First-principles data

* shorted MFM stack of NiAl(110)/o-ZrO2(001) (Pca21)/NiAl(110), 8 cation planes thick, CsCl-type NiAl strained to fit the film, abrupt single-domain model, polarization counted from cubic fluorite, at the interface that the polarization points toward: r2SCAN+rVV10 (remark: not checked against measurements; the electrode is strained by up to 7.8%; an electrode reconstructed; the film reconstructed here) areal density of contacts from the film's Zr to the electrode's Ni 12.5 per nm², shortest length of contacts from the film's Zr to the electrode's Ni 2.60 Å, mean length of contacts from the film's Zr to the electrode's Ni 3.05 Å, areal density of contacts from the film's Zr to the electrode's Al 17.5 per nm², shortest length of contacts from the film's Zr to the electrode's Al 2.77 Å, mean length of contacts from the film's Zr to the electrode's Al 3.10 Å
* shorted MFM capacitor with a Pca21 ZrO2(001) ferroelectric layer and LaNiO3(001) electrodes (NiO2 termination), 8 cation planes thick, cubic perovskite LaNiO3 strained to fit the film, abrupt single-domain model, polarization counted from cubic fluorite, at the interface that the polarization points toward: r2SCAN+rVV10 (remark: not checked against measurements; the electrode is strained by up to 5.7%; an electrode reconstructed) areal density of contacts from the film's Zr to the electrode's Ni 22.5 per nm², shortest length of contacts from the film's Zr to the electrode's Ni 2.90 Å, mean length of contacts from the film's Zr to the electrode's Ni 3.10 Å, areal density of contacts from the film's Zr to the electrode's La 7.5 per nm², shortest length of contacts from the film's Zr to the electrode's La 4.07 Å, mean length of contacts from the film's Zr to the electrode's La 4.08 Å